First-principles data

Task: estimate the PBE result for Au on Pt(111).
Answer: d-band centre -3.36 eV, lowest exchange energy with the second layer 0.21 eV, height of OH above the scaling line 0.13 eV and overpotential of oxygen reduction 0.723 V

Task: estimate the PBE result for the Ir/Rh(111) surface strained by +1.4% at 100 °C.
Answer: d-band centre -2.22 eV, lowest exchange energy with the second layer -0.03 eV, CO adsorption energy -1.92 eV, M-CO stretch of atop CO 522 cm⁻¹ and C-O stretch of atop CO 2045 cm⁻¹